* InGa3Sb2 (space group P-3m1): r²SCAN (remark: doubtful: the cell and its end members may not have kept one structure) energy of mixing from In2Sb and Ga2Sb in the P63/mmc structure -11.14 meV/atom